Computed values

Calculations on C at the asymmetric 52.2° grain boundary (3 -4 0)/(2 -11 10) (Σ75) in bcc Mo (lowest arrangement found, 1.34 solute atoms per nm²) with RPBE (remark: not checked against measurements) yield a mean solute segregation energy relative to the most stable bulk Mo site (negative for binding) of -2.04 eV.